DFT results

We ran r2SCAN+rVV10 on GdMnSe3Tl (space group Cmcm) and found that its magnetic moment is 0.00 μB/atom.
We ran DFT-r2SCAN on Mn3P2Zr (space group C2/m) and found that its magnetic moment is 0.52 μB/atom.
We ran DFT-r2SCAN on Ti3Fe8In (space group R3m) and found that its magnetic moment is 1.23 μB/atom.
When K2Li2O4Pu (space group C2/m) is calculated with DFT-r2SCAN, the magnetic moment is 0.00 μB/atom.
We ran DFT-r2SCAN on MnNi3 (space group P63/mmc) and found that its magnetic moment is 1.42 μB/atom. When MnNi3 (Cu3Au type, Pm-3m) is measured, the saturation moment per atom is 1.1 μB (0 K, ordered state).
We ran r2SCAN+rVV10 on Cs2Li2PaTe4 (space group C2/m) and found that its magnetic moment is 0.00 μB/atom.
We ran r2SCAN+U on Br5KU (space group C2/c) and found that its magnetic moment is 0.00 μB/atom.
We ran DFT-r2SCAN on VMnCoAl (space group P4mm) and found that its magnetic moment is 0.05 μB/atom.
We ran DFT-r2SCAN on Ba3CuO9Ru2 (space group C2/m) and found that its magnetic moment is 0.00 μB/atom.
When Ni3S8V2 (space group Pbam) is calculated with DFT-r2SCAN, the magnetic moment is 0.00 μB/atom.
When BeKS4U (space group P21/m) is calculated with DFT-r2SCAN, the magnetic moment is 0.00 μB/atom.
We ran r2SCAN+rVV10 on NpPdRbSe3 (space group P21/m) and found that its magnetic moment is 0.00 μB/atom.
We ran DFT-r2SCAN on Sc2MoCr (space group P4mm) and found that its magnetic moment is 0.00 μB/atom.
When Cs2NpPb2S6 (space group C2/m) is calculated with r2SCAN+rVV10, the magnetic moment is 0.00 μB/atom.
When Fe2I8Rh (space group Cm) is calculated with r2SCAN+U+rVV10, the magnetic moment is 0.00 μB/atom.
When MnRb2S4V (space group Fddd) is calculated with r2SCAN+rVV10, the magnetic moment is 0.00 μB/atom.